Calculated properties

Compound; Case; Method; Result
one Nb atom on free-standing monolayer h-BN with an isolated B vacancy, rim-substituted by 3 O atoms; adatom at its binding site; r²SCAN+rVV10; "q_Bader(Nb) 0.17 e; Hirshfeld magnetic moment of Nb 4.41 μB; net spin magnetization 5 μB; d_min(Nb–O) 2.28 Å"
one niobium atom on an unsupported 1H-MoS2 monolayer with a pair of sulfur vacancies stacked directly above one another in the two faces; adatom at its binding site; r²SCAN+rVV10; "q_Bader(Nb) 0.92 e; Hirshfeld magnetic moment of Nb 0.03 μB; net spin magnetization 1 μB; d_min(Nb–Mo) 2.51 Å; d_min(Nb–S) 2.62 Å"